DFT results

a tunnelling model on r2SCAN (VASP, relaxed) run on a-Ti0.50(Si,Ge)0.50/Si0.5Ge0.5 junction doped with P at Ge site 5 of atomic plane 1 (neighbouring atoms: 4 Ti and 2 Ge, wide sample 9) finished: log₁₀[ρ_c/(Ω cm²)] = -8.89
a tunnelling model on HSE06 (VASP, unrelaxed) run on a-Ti0.50Si0.50/Si interface model 14 with As_Si in plane 4 (site 4, 4 Si in the first shell) finished: log₁₀[ρ_c/(Ω cm²)] = -9.52
a tunnelling model on r2SCAN (VASP, relaxed, spin orbit: False) run on a-Ti0.50Si0.50/Si interface model 11 with In_Si in plane 3 (site 2, 4 Si in the first shell) finished: log₁₀[ρ_c/(Ω cm²)] = -9.11
a tunnelling model on HSE06 (VASP, unrelaxed) run on Ga substituting for Ge in an amorphous Ti0.50(Si,Ge)0.50 contact film on Si0.5Ge0.5 (sample 3, site 13, 8 Ti and 1 Si neighbors) finished: log₁₀[ρ_c/(Ω cm²)] = -8.75
a tunnelling model on r2SCAN (our DFT code, unrelaxed) run on a-Ti0.50Si0.50/Si interface model 23 with B_Si in plane 3 (site 1, 4 Si in the first shell) finished: log₁₀[ρ_c/(Ω cm²)] = -9.23
a tunnelling model on r2SCAN (VASP, unrelaxed) run on substitutional S on Si site 6 (4 Ti and 3 Si neighbours) in plane 1 of the a-Ti0.50Si0.50/Si contact (wide sample 1) finished: log₁₀[ρ_c/(Ω cm²)] = -9.39
a tunnelling model on HSE06+SOC run on Ga impurity occupying Si site 10 in the amorphous Ti0.50Si0.50 contact film on Si (sample 15, neighbouring atoms: 6 Ti and 2 Si) finished: log₁₀[ρ_c/(Ω cm²)] = -8.62
a tunnelling model on HSE06+SOC run on P impurity occupying Si site 11 in the amorphous Ti0.50Si0.50 contact film on Si (sample 14, neighbouring atoms: 8 Ti and 1 Si) finished: log₁₀[ρ_c/(Ω cm²)] = -9.13